First-principles data

Q: What does r²SCAN+rVV10 give for Ag(111) on top of YAg(111)?
A: The work of separation W$_{sep}$ is 2.07 J m⁻², the shortest film–substrate distance is 2.76 Å and the V$_{CPD}$ is 1.05 eV.

Task: estimate the r²SCAN+rVV10 result for Fddd RuAl2(001) on Fm-3m CaO(100).
Answer: work of separation W$_{sep}$ 0.924 J m⁻², shortest film–substrate distance 1.94 Å and interface dipole 2.64 eV

Task: estimate the r²SCAN+rVV10 result for P63/mmc MnAs(10-10) on I-42m Cu2HgGeS4(001) (remark: this method failed a lab check: work of separation).
Answer: work of separation W$_{sep}$ 0.555 J m⁻²

Task: estimate the r²SCAN+rVV10 result for VP(10$\bar{1}$0) on top of ZrN(100).
Answer: work of separation W$_{sep}$ 1.95 J m⁻², shortest film–substrate distance 2.69 Å and V$_{CPD}$ 2.68 eV

Task: estimate the r²SCAN+rVV10 result for fcc Co(111) on top of OsSb$_2$(110), coincidence cell 3 (remark: this method failed a lab check: work of separation).
Answer: work of separation W$_{sep}$ 2.02 J m⁻²

Q: What does r²SCAN+rVV10 give for cubic HfO$_2$(111) on top of KAuO$_2$(011)?
A: The work of separation W$_{sep}$ is 0.842 J m⁻², the shortest film–substrate distance is 2.19 Å and the interface dipole is 1.37 eV.

Q: What does r²SCAN+rVV10 give for Au(111) on top of t-HfO$_2$(100), coincidence cell 4 (remark: this method failed a lab check: work of separation)?
A: The work of separation W$_{sep}$ is 0.987 J m⁻².

Q: What does r²SCAN+rVV10 give for Pd$_2$Si(10$\bar{1}$0) on top of SrS(100) (remark: this method failed a lab check: work of separation)?
A: The work of separation W$_{sep}$ is 1.01 J m⁻².

Task: estimate the r²SCAN+rVV10 result for MgSb$_2$O$_6$(100) on top of Ba$_2$SnO$_4$(001).
Answer: work of separation W$_{sep}$ 0.453 J m⁻², shortest film–substrate distance 2.71 Å and interface dipole 1.99 eV

Task: estimate the r²SCAN+rVV10 result for SrNbO$_3$(101) on top of UO$_3$(100), coincidence cell 3 (remark: this method failed a lab check: work of separation).
Answer: work of separation W$_{sep}$ 2.26 J m⁻²

Task: estimate the r²SCAN+rVV10 result for Ta$_3$B$_2$(111) on top of Sr(10$\bar{1}$0), coincidence cell 3.
Answer: work of separation W$_{sep}$ 2.32 J m⁻², shortest film–substrate distance 2.65 Å and V$_{CPD}$ 1.76 eV

Q: What does r²SCAN+rVV10 give for ZrMo$_2$(100) on top of PtAl(100)?
A: The work of separation W$_{sep}$ is 3.50 J m⁻², the shortest film–substrate distance is 2.61 Å and the V$_{CPD}$ is -1.10 eV.

Task: estimate the r²SCAN+rVV10 result for TaO$_2$(100) on top of Y$_2$MoO$_6$(110) (remark: this method failed a lab check: work of separation).
Answer: work of separation W$_{sep}$ 1.49 J m⁻²

Q: What does r²SCAN+rVV10 give for Cmc21 Cs2Se3(110) on Fd-3m Ge(111)?
A: The work of separation W$_{sep}$ is 0.653 J m⁻², the shortest film–substrate distance is 2.48 Å and the interface dipole is -1.95 eV.

Q: What does r²SCAN+rVV10 give for PrMg$_2$(110) on top of AgInS$_2$(101) (remark: this method failed a lab check: work of separation)?
A: The work of separation W$_{sep}$ is 2.40 J m⁻².

Task: estimate the r²SCAN+rVV10 result for Cu(111) on top of Au(111), coincidence cell 2.
Answer: work of separation W$_{sep}$ 2.88 J m⁻², shortest film–substrate distance 2.50 Å and V$_{CPD}$ -0.422 eV

Q: What does r²SCAN+rVV10 give for SrSn(001) on top of NiSi$_3$P$_4$(101) (remark: this method failed a lab check: work of separation)?
A: The work of separation W$_{sep}$ is 1.58 J m⁻².

Task: estimate the r²SCAN+rVV10 result for SrTa$_4$O$_{11}$(11$\bar{2}$0) on top of PtS(100).
Answer: work of separation W$_{sep}$ 1.22 J m⁻², shortest film–substrate distance 1.97 Å and interface dipole -0.485 eV

Q: What does r²SCAN+rVV10 give for LuN(100) on top of AlGaN$_2$(100) [wurtzite (11-20)]?
A: The work of separation W$_{sep}$ is 1.24 J m⁻², the shortest film–substrate distance is 2.00 Å and the interface dipole is -1.00 eV.

Task: estimate the r²SCAN+rVV10 result for W(110) on Zr-ended SrZrO3(101) (orthorhombic perovskite structure) (remark: this method failed a lab check: a work of adhesion's change between two substrates).
Answer: work of separation W$_{sep}$ 1.94 J m⁻², work of adhesion (limited to the metal's work of cohesion) 1.94 J m⁻² and Young–Dupré contact angle 120 degrees

Task: estimate the r²SCAN+rVV10 result for cubic PbTiO$_3$(110) on top of AlP(110), coincidence cell 2.
Answer: work of separation W$_{sep}$ 2.07 J m⁻², shortest film–substrate distance 1.79 Å and interface dipole -1.83 eV

Task: estimate the r²SCAN+rVV10 result for Au(100) on top of BAsO$_4$(100) (remark: this method failed a lab check: work of separation).
Answer: work of separation W$_{sep}$ 0.330 J m⁻²

Q: What does r²SCAN+rVV10 give for Zr$_2$N$_2$S(0001) on top of CaMg$_2$As$_2$(0001)?
A: The work of separation W$_{sep}$ is 0.985 J m⁻², the shortest film–substrate distance is 2.15 Å and the interface dipole is 0.628 eV.

Q: What does r²SCAN+rVV10 give for Fm-3m LiF(100) on I-4 Cu2ZnSnS4(100)?
A: The work of separation W$_{sep}$ is 0.149 J m⁻².